wurtzite-type GaN with strontium substituted on 12.5% and hafnium on 12.5% of the cation sites, zero stress, single Ga₃₆Sr₆Hf₆N₄₈ SQS, lowest-energy unconstrained switching path found, 48 f.u. reversed
functional: r²SCAN
remark: not checked against measurements
switching barrier: 63.7 meV per formula unit

Si-I, Si–Sb complex (Siᵢ–Sb_Si), μ_tot(q = +3) = 0 μB, μ_tot(q = +2) = 1 μB, q = +2 in a metastable atomic configuration
functional: HSE06
remark: the pair isn't bound at some charges; such energies were too low in their lab check
vertical emission energy if radiative (electron capture at charge +3): 0.64 eV
vertical photoionization energy (hole release from charge +3): 0.50 eV

Al8SbAs7 in F-43m, Cl on Sb's site, an ordered alloy
functional: DD-RSH-CAM
remark: a charge may not be stable
zero phonon line (hole capture at charge +1): 1.34 eV

Zr–O bond cleavage by HCl in the zirconium silicate cluster model ZrF₃-OSi(OH)₃ in aqueous solution, 3 additional explicit water molecules, 1 M preassociated etchant, incoming ligand binds to the metal first
functional: ωB97M-V/SMD//B3LYP-D4
remark: this method missed its lab check; includes the metal's uptake of water; the metal may hold too few waters; forms with a further bridge, which can be much lower, were left out
electronic energy of the reactant complex relative to the separated reactants: -131.9 kJ/mol
electronic energy of the first transition state relative to the separated reactants (Zr-Cl forms): -101.7 kJ/mol
electronic energy of the first intermediate relative to the separated reactants (with the bond whole and a new group other than water on the metal): -127.8 kJ/mol
electronic energy of the second transition state relative to the separated reactants (H transfer): -118.0 kJ/mol
electronic energy of the second intermediate relative to the separated reactants (with the bond whole and a new group other than water on the metal): -125.7 kJ/mol
electronic energy of the third transition state relative to the separated reactants (Zr-O breaks): -125.2 kJ/mol

β-Si₃N₄(0001) surface bearing 6.0 OH and 6.0 NH per square nanometer, ordered monolayer of the silanetriol C7H10O3Si (O-H* + R-Si(OH)3 → O-Si(OH)2R* + H2O, R = benzyl)
functional: optB88-vdW on rev-vdW-DF2 geometries
remark: not checked against measurements; the silanes aren't cross-linked; the uncoated surface has a lower, rebuilt form; a small difference, which magnifies errors
reaction energy per added molecule (on going from 2.00 to 4.00 per nm², negative if favourable): -1.0 eV

tetragonal TiSrO₃, Ti-site Cd, μ_tot(q = +1) = 1 μB, μ_tot(q = 0) = 0 μB, q = 0 in a metastable atomic configuration
functional: DD-r²SCAN
remark: depends on the cell's size; may include a distortion of the host itself; such barriers missed their lab check, and real ones can be far lower
classical capture barrier from the configuration-coordinate curves (electron capture at charge +1): 0.37 eV

bare (11̄02) surface of α-Al₂O₃, F atom (bonded to Al of the surface; accepting an H bond from O) of reacted HF (split into F (on Al) and H (on O)), surface coverage 0.82 nm⁻²
functional: r²SCAN on r²SCAN+rVV10 geometries
remark: other products may be lower
Bader charge of F (ground state): -0.86 e
Bader charge of F (with the core hole, counting its charge): -0.01 e
adsorbate's gain of Bader electrons with the core hole (which overstates the charge transfer): 0.15

indium zinc oxide (amorphous, 5 In per 1 Zn), O atom (bonded to 4 In at 2.12 to 2.26 Å), undefected host, quenched structure no. 4
functional: LAK on r²SCAN geometries
remark: such values missed their lab check; a learned potential made the glass
quadrupole coupling C_Q of ¹⁷O: 1.90 MHz